[LDA] ordered Ga₀.₅Al₀.₅P₀.₅As₀.₅ (Pmm2), -2% isotropic strain within the (001) plane: calculated smallest direct gap = 1.360 eV
[PET-OMAD-S (machine-learned potential)] BaCaCdSb2 (Cmc21), +3% uniaxial strain along [100]: volume = 32.2 Å³ per atom
[HISS] Ba₃NiRu₂Ir₃As₆ (F222), +2.4% isotropic strain within the (100) plane: density of states within about 0.4 eV of the Fermi level = 0.449 states/eV per atom
[r2SCAN] Ge₄SiC (P3m1): formation energy = 0.42 eV per atom
[r2SCAN] AlBiS (Cmc2₁), -3% isotropic strain within the (001) plane: volume = 26.3 Å³ per atom
[SCAN+rVV10] SrPd2Sn2 (P4/nmm): density of states within about 0.2 eV of the Fermi level = 0.453 states/eV per atom
[WC] In₂TiF₆ (P3̄m1), uniaxial strain ∥ [11̄00]: +2.4%, transverse dimensions constant: energy relative to the unstrained cell = 1.363 meV/atom, uniaxial stress, positive in tension = 1.108 GPa
[LDA] PbZrSe₃ (Pnma): electron effective mass = 0.72 electron masses
[MACE-MPA-0 (machine-learned potential)] Ni₄Ga₃Ge (R3): bulk modulus = 150 GPa
[EAM (force field)] Fe₂CoPd₉ (P4/mmm), sheared by +2.25% between the [001] and [100] axes: energy relative to the unstrained cell = 1.909 meV/atom, shear stress = 1.940 GPa
[HSE06+BSE] MgC₄O₄ (I4₁/amd): binding energy of the lowest direct exciton = 2.377 eV, energy of the lowest bright exciton = 4.332 eV, refractive index at 589 nm with excitons = 1.891
[MACE-MPA-0 (machine-learned potential)] Y₃MnAl₃Ga₂ (P6̄2m) (remark: without LO-TO splitting): highest zone-center phonon = 273 cm⁻¹
[PET-OMat-S+D3(BJ) (machine-learned potential)] LiY₂RuO₆ (C2/m), external pressure of 20 GPa: volume = 9.9 Å³ per atom
[HSE06] Al₂Ga₃N₃As₂ (C2): calculated band gap = 2.03 eV
[PBEsol] TiWO₅ (Pmc2₁), +1.5% [100] uniaxial strain (remark: doubtful): hole mass (harmonic mean over directions) = 4.648 m_e
[PBEsol] Ga2Al4N3P3 (P3m1): shear modulus (Hill average) = 56.01 GPa, Young's modulus (Hill average) = 144.5 GPa, elastic constant C11 = 187.2 GPa, elastic constant C12 = 66.98 GPa, elastic constant C13 = 75.59 GPa, elastic constant C33 = 228.9 GPa
[PBEsol] Co5Pd3 (R3m), at 5 GPa: density of states within about 0.2 eV of the Fermi level = 1.041 states/eV per atom, spin polarisation near the Fermi level = -66.80 %, largest spin moment on one atom = 1.940 μB
[WC] HfO₂ (Pa3̄) (remark: doubtful): hole mass (harmonic mean over directions) = 1.062 m_e
[r2SCAN] Y3GaO6 (Cmc21): electron effective mass = 0.48 electron masses
[vdW-DF-C09] AuGaGeSe₄ (I4̄): elastic Debye temperature = 201.9 K
[HSE06] K2TiBr6 (I4/m): formation energy = -1.66 eV per atom; vs experimental value: K2TiBr6 (phase not stated): formation enthalpy -1493 kJ/mol
[LDA] PbMgSn2Te4 (Cmmm): formation energy = -0.46 eV per atom
[PBEsol] PbZnOTe (P6₃mc): electron effective mass = 0.30 electron masses
[PBEsol] LuZrSbO₆ (P312), in the LaZrSbO₆ lattice: shear modulus (Hill average) = 55.88 GPa, Young's modulus (Hill average) = 140.0 GPa, elastic constant C11 = 210.7 GPa, elastic constant C12 = 83.00 GPa, elastic constant C13 = 45.73 GPa
[MACE-MPA-0 (machine-learned potential)] In₄N₂AsSb (P3m1): formation energy = 0.18 eV per atom
[PBEsol+DMFT] VCu₃ (Pm3̄m): largest lasting moment of a d shell in the paramagnet = 2.958 μB, largest instantaneous moment of a d shell = 3.232 μB
[PBEsol] YGaSnSi (P4/mmm), +1% isotropic strain within the (110) plane: calculated band gap = 0.00 eV
[AM05] Co₆BSnPb (F4̄3m): density of states within about 0.4 eV of the Fermi level = 1.308 states/eV per atom, spin polarisation near the Fermi level = -22.77 %, largest spin moment on one atom = 0.348 μB
[r²SCAN+D3(BJ)] C₁₂H₁₆CdN₂O₈ (C2/m), external pressure of 1.5 GPa: electron effective mass = 1.92 electron masses
[PBEsol+DMFT] MgInVCl₆ (P312): largest lasting moment of a d shell in the paramagnet = 2.863 μB, largest instantaneous moment of a d shell = 3.015 μB
[PET-OMat-S (machine-learned potential)] Rb2K2HgP2 (R-3m): elastic constant C44 = 5.23 GPa, Poisson's ratio (Hill average) = 0.289, longitudinal speed of sound in a polycrystal = 2.795 km/s, transverse speed of sound in a polycrystal = 1.522 km/s, elastic Debye temperature = 149.1 K
[HSE06+D3] BI₃ (P6₃/m), external pressure of 4 GPa: calculated band gap = 3.08 eV